Computed values

Formula; System; Functional; Remark; Result
SiI3CH3/Cu(111) adsorption system; -; RPBE//rev-vdW-DF2; the same calculation in rev-vdW-DF2 missed its lab check; "surface binding energy of the adsorbate, Eb (negative if bound) 0.64 eV; ΔEf [CH4(g)/SiH4(g)/HI(g)/H2(g) reference] -0.95 eV"
TiCl4 adsorbed at the bare (100) face of cubic TaN, distorted; coverage 0.65 per nm², intact; r2SCAN+rVV10; "this method missed its lab check; the thin slab distorts; the surface is metastable, as it has a lower form"; adsorption energy, negative when adsorption is favourable -5.31 eV
SiH2Cl2 adsorbed on bare β-Si3N4(0001); coverage 0.67 per nm², intact; ωB97M-V//r2SCAN+rVV10; "not checked against measurements; partly dissociated, with a bond stretched by over 18%; the surface is metastable, as it has a lower form; at best metastable, as a reacted form is lower in r2SCAN+rVV10"; adsorption energy, negative when adsorption is favourable -3.57 eV
NMe3 adsorbed on bare Si(100), with buckled dimers (p(2×2)); coverage 0.85 per nm², intact; r2SCAN+rVV10; this method missed its lab check; adsorption energy, negative when adsorption is favourable -1.88 eV
SiH2Cl2/fluorinated rutile-TiO2(110) (F_t 5.2 nm⁻², F_br 5.2 nm⁻²); coverage 0.87 per nm², intact; r2SCAN+rVV10; "not checked against measurements; depends on the slab's thickness; the surface is metastable, as it has a lower form; at best metastable, as a reacted form is lower in r2SCAN+rVV10"; adsorption energy, negative when adsorption is favourable -0.34 eV
MoOBr4* on the Si-terminated hexagonal MoSi2(10-11) surface; -; r2SCAN+rVV10//rev-vdW-DF2; "the same calculation in rev-vdW-DF2 missed its lab check; the surface itself rearranges"; "surface binding energy of the adsorbate, Eb (negative if bound) -4.05 eV; ΔE_form (ref. Mo(s), HBr(g), H2O(g), H2(g)) -5.01 eV"
MeSH adsorbed on Mo(110), with half a layer of O in threefold hollows (2×1); coverage 0.89 per nm², intact; r2SCAN+rVV10; "not checked against measurements; at best metastable, as a reacted form is lower in r2SCAN+rVV10"; adsorption energy, negative when adsorption is favourable -1.17 eV
Cr(CO)6 adsorption complex on an isolated two-dimensional MoS2 single layer; coverage 0.72 per nm², intact; HSE06-D3//r2SCAN+rVV10; not checked against measurements; adsorption energy, negative when adsorption is favourable -0.54 eV
AlHMe2 adsorbed on amorphous Al2O3 with 7.2 OH per nm²; coverage 0.90 per nm², intact; rev-vdW-DF2//r2SCAN+rVV10; "not checked against measurements; one small patch, and a learned potential made the glass; counts from the monomer, though the vapour can be largely dimers; the surface is metastable, as it has a lower form; a bond of the surface opens"; adsorption energy, negative when adsorption is favourable -1.83 eV
Al(C2H5)3 adsorbate on the aluminum-terminated (100) face of RuAl already covered by 14.9 additional aluminum atoms per square nanometer; 1.07 nm² cell; rev-vdW-DF2; "this method missed its lab check on clean surfaces; an adsorbed state may be short-lived; the layer is metastable"; "surface binding energy of the adsorbate, Eb (negative if bound) -1.22 eV; change in adsorption energy relative to the clean surface (positive = weaker binding) 0.47 eV"
AlH2I adsorbed on RhAl(110) exposing both Al and Rh atoms; -; r2SCAN+rVV10//rev-vdW-DF2; "the same calculation in rev-vdW-DF2 missed its lab check; a bond is so stretched that an adsorbate may be little more than its pieces; some starts fell apart, so it may be short-lived"; "surface binding energy of the adsorbate, Eb (negative if bound) -3.69 eV; ΔEf (vs. Al(s), HI(g), H2(g)) -3.68 eV"
O3 on non-crystalline SiO2 with 2.1 O–SiMe3 and 2.1 OH per nm²; coverage 0.69 per nm², intact; HSE06-D3//r2SCAN+rVV10; "not checked against measurements; one small patch, and a learned potential made the glass; the surface is metastable, as it has a lower form; at best metastable, as a reacted form is lower in r2SCAN+rVV10"; adsorption energy, negative when adsorption is favourable -0.17 eV
SiF4 adsorbed on the hydroxylated (110) surface of rutile SnO2 carrying 4.7 terminal and 4.7 bridging OH per nm²; coverage 0.78 per nm², intact; RPBE-D3//r2SCAN+rVV10; "not checked against measurements; depends on the slab's thickness"; adsorption energy, negative when adsorption is favourable -0.03 eV
CH3CCH adsorbed on Al-terminated Al3Ta(110); -; r2SCAN+rVV10//rev-vdW-DF2; the same calculation in rev-vdW-DF2 missed its lab check; "surface binding energy of the adsorbate, Eb (negative if bound) -1.75 eV; formation energy referenced to gas-phase CH4 and H2 3.56 eV"
acetic acid adsorbed on Si0.5Ge0.5(100)-(2×1), with one Cl on each dimer atom; coverage 0.82 per nm², intact; rev-vdW-DF2//r2SCAN+rVV10; "not checked against measurements; one random arrangement of the alloy"; adsorption energy, negative when adsorption is favourable -0.38 eV
cyclo[C(CH2CH3)CH2CH2CH2CH] surface species on ruthenium (10-11); -; optB88-vdW//rev-vdW-DF2; the same calculation in rev-vdW-DF2 missed its lab check; "surface binding energy of the adsorbate, Eb (negative if bound) -1.69 eV; formation energy referenced to gas-phase CH4 and H2 4.18 eV"